Simulation summary

Task: estimate the r²SCAN result for cubic NaAg3TiS4 in P-43m.
Answer: ΔE(VB1–VB2) 0.00 eV

Q: What does r²SCAN give for monoclinic Hf4ZnAl in C2/m?
A: The per-atom electron population of the occupied Hf(5d) states is 3.1, the occupied Hf 5d band center relative to the Fermi level is -1.80 eV, the per-atom electron population of the occupied Zn(3d) states is 9.9, the occupied Zn 3d band center relative to the Fermi level is -7.43 eV, the per-atom electron population of the occupied Al(3p) states is 2.6 and the occupied Al 3p band center relative to the Fermi level is -2.61 eV.

Task: estimate the r²SCAN result for tetragonal La8RhGe5 in I-4.
Answer: avg. Bader vol. (La) 24.8 Å³, avg. Bader vol. (Rh) 32.5 Å³ and avg. Bader vol. (Ge) 35.3 Å³

Task: estimate the r2SCAN+rVV10 result for monoclinic K2MnZr2S6 in C2/m.
Answer: energy above hull (E_hull) 0.0 meV per atom, E_coh 4.92 eV/atom and D_calc 3.15 g/cc

Task: estimate the r²SCAN result for tetragonal Li8BaAg4 in I4/mmm.
Answer: first-neighbor distance r(Li–Ag) 2.79 angstrom, minimum Li–Li interatomic distance 2.82 angstrom and first-neighbor distance r(Li–Ba) 3.40 angstrom

Task: estimate the r²SCAN result for MgRhSn3 in C2/m.
Answer: avg. Bader vol. (Mg) 7.2 Å³, avg. Bader vol. (Rh) 25.7 Å³ and avg. Bader vol. (Sn) 27.3 Å³

Q: What does r²SCAN give for cubic AgCo2Se4 in Fd-3m?
A: The orbital-resolved DOS at E_F for Ag 4d (eV⁻¹ per Ag atom) is 0.20, the orbital-resolved DOS at E_F for Co 3d (eV⁻¹ per Co atom) is 0.51 and the orbital-resolved DOS at E_F for Se 4p (eV⁻¹ per Se atom) is 0.48.

Q: What does r²SCAN give for tetragonal LuBi2O4I in P4/mmm?
A: The hole effective mass in the ab plane is 0.49 m₀.

Task: estimate the r²SCAN result for cubic Ba2ZrRuO6 in Fm-3m.
Answer: bulk modulus B 173 GPa

Task: estimate the r2SCAN+rVV10 result for RbC2N2I3 in Pmmn.
Answer: B/G ratio 2.40, longitudinal acoustic velocity 2.17 km s⁻¹, v_t 1.13 km s⁻¹, average sound velocity 1.26 km s⁻¹, θ_D 122 K and lower limit of lattice thermal conductivity 0.26 W/m·K

Q: What does r²SCAN give for orthorhombic LaPt3Al2 in Cmcm?
A: The abs(C_Q) for Al is 6.17 MHz and the position of the highest-frequency peak in the aluminum NQR spectrum is 1.73 MHz.

Q: What does r2SCAN+rVV10 give for PbSe2 in Pa-3?
A: The shear modulus is 7.7 GPa, the elastic modulus (E) is 21.7 GPa, the Poisson's ratio is 0.42, the D_calc is 6.56 g/cc, the K is 43.2 GPa and the universal anisotropy factor A_U is 1.2.

Task: estimate the r²SCAN result for tetragonal CuMnSe2 in P-4m2.
Answer: ΔH_f -0.55 eV/atom

Q: What does r2SCAN+rVV10 give for tetragonal Cs2HgPtCl6 in I4/mmm?
A: The calculated spin-orbit-corrected direct band-gap energy is 1.34 eV.

Task: estimate the r²SCAN result for BaGa(PO4)2 in C2/m.
Answer: J_s 0.072 T and degree of spin polarisation at the Fermi energy -97 %

Q: What does r2SCAN+rVV10 give for orthorhombic SrBi5 in Cmmm?
A: The CIE 1976 lightness is 88, the color coordinate a* is -1, the CIELAB b* is 0.00 and the chroma C* is 1.

Task: estimate the r2SCAN+rVV10 result for triclinic C11H18N6 in P-1.
Answer: electron DOS effective mass 5.1 m₀, effective density of states in the conduction band at 300 K 2.9e+20 cm⁻³, gap to the next-higher conduction band 0.07 eV, effective hole mass 4.5 m₀, density of states effective mass of holes 5.4 m₀ and N_V (300 K) 3.1e+20 cm⁻³

Q: What does r²SCAN give for tetragonal SrPdAgGa2 in I-4m2?
A: The abs(C_Q) for Ga is 5.28 MHz and the position of the highest-frequency peak in the gallium NQR spectrum is 2.75 MHz.

Q: What does r²SCAN give for cubic YbAu in Pm-3m?
A: The wavelength of the reflectance dip is 460 nm and the reflectivity at the dip wavelength is 29 %.

Q: What does r²SCAN give for orthorhombic NiAu5Zn6 in Immm?
A: The DOS at the Fermi level is 0.27 per eV per atom.

Task: estimate the r²SCAN result for Sr2BiV3O11 in P-1.
Answer: per-atom electron population of the occupied O(2p) states 4.9 and band center ε_2p − E_VBM of occupied O states -2.29 eV

Q: What does r²SCAN give for Ti4CAs2 in Pbam?
A: The per-atom electron population of the occupied As(4p) states is 3.9 and the occupied As 4p band center relative to the Fermi level is -3.79 eV.

Task: estimate the r²SCAN result for Mg5Au6 in Immm.
Answer: bulk modulus B 88 GPa

Task: estimate the r2SCAN+rVV10 result for triclinic C30H30N2O16Y2 in P-1.
Answer: ΔE(VB1–VB2) 0.01 eV